{"compound": "Ta2GaC MAX phase", "system": "Si incorporated on the C sublattice (SiC), 1 of 8 replaced", "method": "DFT (r2SCAN)", "length of lattice vector a [Å]": 3.159, "c lattice constant [Å]": 13.52, "⟨d⟩ from the doped site to its 6 NNs [Å]": 2.346, "change in average atomic volume [%]": 3.099}
{"compound": "ordered In0.5Ga0.5As", "space_group": "No. 38", "method": "hybrid DFT (HSE06)", "D(E) averaged from about 0.4 eV below to about 0.4 eV above EF [states/eV per atom]": 0.280}